Simulation summary

At the HSE06 hybrid DFT level, an Er-for-In substitution in c-indium oxide (In site with C2 symmetry, neutral charge state) shows a distance from Er to O (the 2 nearest O) of 2.18 Å, a stretching force constant between Er and O (the 2 nearest O) of 5.6 eV/Å², a distance from Er to O (the 3rd to 4th nearest O) of 2.23 Å, a stretching force constant between Er and O (the 3rd to 4th nearest O) of 4.8 eV/Å², a distance from Er to O (the 5th to 6th nearest O) of 2.28 Å and a stretching force constant between Er and O (the 5th to 6th nearest O) of 3.2 eV/Å².
According to GGA-PBEsol, Er(Zn) in indium gallium zinc oxide (space group #160) (ordered model, charge +1) (remark: its small supercell probably lowers the symmetry) has a distance from Er to O (the 3 nearest O) of 2.11 Å, a stretching force constant between Er and O (the 3 nearest O) of 10.1 eV/Å², a distance from Er to O (the 4th nearest O) of 2.11 Å, a stretching force constant between Er and O (the 4th nearest O) of 10.5 eV/Å², a distance from Er to O (the 5th nearest O) of 2.37 Å and a stretching force constant between Er and O (the 5th nearest O) of 1.6 eV/Å².
At the r2SCAN meta-GGA level, Er on Zn's site in wurtzite ZnO (space group P63mc) (charge +1) shows a distance from Er to O (the 3 nearest O) of 2.10 Å, a stretching force constant between Er and O (the 3 nearest O) of 11.4 eV/Å², a distance from Er to O (the 4th nearest O) of 2.12 Å and a stretching force constant between Er and O (the 4th nearest O) of 9.8 eV/Å².